bilayer of MoSSe (Se-Mo-S from the bottom) over MoSSe (S-Mo-Se from the bottom) along the sliding path from AbA BcB to AbA CaC, under a vertical pressure of 2 GPa, sites lettered from the bottom, anions in capitals by optB86b-vdW (remark: not checked against measurements; sensitive to the choice of valence shells) -> energy of a shear domain wall (Frenkel-Kontorova model) 1.191 eV/nm, energy of a tensile domain wall (Frenkel-Kontorova model) 1.911 eV/nm, width of a tensile domain wall (Frenkel-Kontorova model) 4.80 nm
sliding parallel WSi₂N₄ bilayer, from AbBcBbA BcCaCcB to AbBcBbA CaAbAaC stacking, at -4% biaxial strain, sites lettered from the bottom, anions in capitals by LDA (remark: not checked against measurements) -> energy of a shear domain wall (Frenkel-Kontorova model) 1.296 eV/nm, energy of a tensile domain wall (Frenkel-Kontorova model) 2.262 eV/nm, width of a tensile domain wall (Frenkel-Kontorova model) 17.00 nm